Calculated properties

Q: What does r2SCAN+rVV10 give for the reaction ZnEt2 → ZnEt* + Et* (ZnEt2 = diethylzinc) on clean Mo(110) (simulation cell cross-section 1.12 nm²) (remark: the saddle may be that of another motion)?
A: The Zn–C separation at the saddle point for the bond that breaks is 2.35 Å and the lower bound on the saddle-point imaginary frequency is 68 cm^-1.